Simulation summary

Task: estimate the ωB97M-V/SMD//B3LYP-D4 result for the aqueous cleavage of the Si-Si bond of Si(OH)3-Si(OH)3 (a cluster model of silicon) by water (3 further explicit waters, in pure water, associative path) (remark: this method missed its lab check; the change with temperature is unreliable).
Answer: ΔG‡ at 80 °C (maximum rise in G from the reactants or any prior minimum) 118.5 kJ mol⁻¹, log10 k (Eyring, per bond, k in s⁻¹, 80 °C, pure water) -4.7, ΔG‡ at 160 °C (maximum rise in G from the reactants or any prior minimum) 134.9 kJ mol⁻¹ and log10 k (Eyring, per bond, k in s⁻¹, 160 °C, pure water) -3.3

Task: estimate the HSE06 result for Pb_Al in sapphire (aluminum(III) oxide) (spin-polarized, total moment 0 μB at charge state +1 and 1 μB at charge state 0) (remark: such values missed their lab check).
Answer: FWHM at 0 K of the luminescence from electron capture by a centre of charge +1 0.69 eV and emission bandwidth at 0 K for hole capture by a center of charge 0 0.64 eV

Task: estimate the RPBE//rev-vdW-DF2 result for the reaction Ni(CH2CHCH2)(Cp)* → Ni(Cp)* + CH2CHCH2* on Ni-terminated δ-Ni2Si(100) (axes b < a < c) precovered with 4.8 I per nm² (periodic surface cell of 1.05 square nanometres) (remark: a lower path may have been missed; DFT didn't follow the whole path; the reactant is unbound in this method, so this means little).
Answer: ETS − EIS, with the adsorbed reactant as initial state 1.51 eV

Q: What does DD-PBE0 on HSE06 geometries give for Fe_In in ZB indium monophosphide (charge -1, spin 2, about D2d symmetry, nucleus: P with 4 In at 2.56 to 2.57 Å, 6.42 Å from the atom with the most spin, mean of 4 alike)?
A: The ∫(ρ↑ − ρ↓) dV over the atom's Voronoi cell is 0.010 electrons.

Q: What does harmonic transition-state theory on RPBE//rev-vdW-DF2 give for the surface reaction CH₂CCH₂_ads → CH₂CCH_ads + H_ads on single-crystal Pt(111)?
A: The log10 k_fwd (s⁻¹) at 200 °C is 5.1, the log10 k_fwd (s⁻¹) at 300 °C is 6.5, the log10 k_fwd (s⁻¹) at 400 °C is 7.5, the log10 kb (s⁻¹ per site, unit coverages) at 300 °C is 6.2 and the log10 of the reactive sticking probability at 300 °C is -0.8.

Task: estimate the rev-vdW-DF2 result for a single Ti adatom on bare NiAl(110) (remark: the same calculation in r2SCAN+rVV10 missed its lab check on metal adatoms).
Answer: ΔE_ads from the free atom (negative = exothermic) -4.127 eV

Task: estimate the LAK on r²SCAN geometries result for an O atom (bonded to 1 Ga and 3 Zn; 3.15 Å from the defect) at an O vacancy (charge 0; the missing O was bonded to 3 Ga; nearest metals Ga at 1.5 Å, Ga at 1.9 Å, Ga at 2.1 Å, Zn at 3.2 Å and Zn at 3.6 Å) in non-crystalline Ga-Zn oxide of metal composition Ga:Zn = 1:1 (remark: such values missed their lab check; a learned potential made the glass; includes a lasting rearrangement of the glass; the sign means little, as η is near 1).
Answer: ¹⁷O quadrupolar coupling constant C_Q -1.93 MHz

Task: estimate the TASK on r²SCAN geometries result for wurtzite CdSe (P63mc) with Ga on 2.78% of the Cd sites (4.9×10²⁰ cm⁻³) (periodic array of neutral dopants, at the undoped r2SCAN+rVV10 lattice, no spin-orbit coupling) (remark: not checked against measurements).
Answer: electron Fermi energy (EF − Ec) from the unperturbed host band structure at the same carrier concentration 0.955 eV and DOS at the Fermi level in the rigid-band approximation (undoped host, same electron density) 1.1e+21 per eV per cm³

Q: What does rev-vdW-DF2//r²SCAN+rVV10 give for the reaction Y* + 3 F* + 3 Hacac(g) → Y(acac)3(g) + 3 HF(g) at the added Y atom (originally bonded to 6 F) on YF3(010) with one added YF3 unit (1.66 nm² cell) (remark: r2SCAN+rVV10 missed its lab check on which materials etch)?
A: The overall ΔE per removed atom is 1.87 eV.

Task: estimate the RPBE ΔSCF on r²SCAN+rVV10 geometries result for a surface W atom (bonded to 10 W, and to O of the adsorbate; 0.1 Å above the adsorbate-free surface's top heavy atom; one of 3 alike) beside intact adsorbed CF3COOH on bare (110)-oriented tungsten surface (adsorbed at an areal density of 0.88/nm²) (remark: its lab check passed, but had no case like this).
Answer: EB(W 4f7/2) (EF = 0, calibrated to one experimental line) 31.40 eV and W 4f7/2 binding energy shift relative to the substrate peak 0.00 eV

Q: What does PBEsol on HSE06 geometries give for the (Nb_Zr–Sr_Zr) defect complex in monoclinic zirconium(IV) oxide (charge -2, spin 1/2, about C1 symmetry, nucleus: O with 1 Zr at 1.99 Å, 1 Nb at 2.01 Å and 1 Sr at 2.44 Å, 2.01 Å from the atom with the most spin) (remark: the sign means little, as η is near 1)?
A: The ¹⁷O quadrupolar coupling constant CQ is 1.53 MHz.

Q: What does DD-PBE0 on HSE06 geometries give for vanadium at the titanium position in anatase (titanium(IV) oxide) (charge +2, spin 1/2, about C1 symmetry, nucleus: V with 6 O at 1.69 to 2.09 Å, part of the defect, 2.09 Å from the atom with the most spin) (remark: not checked against measurements; a lower, rearranged state exists)?
A: The eQV_zz/h (⁵¹V) is -3.39 MHz.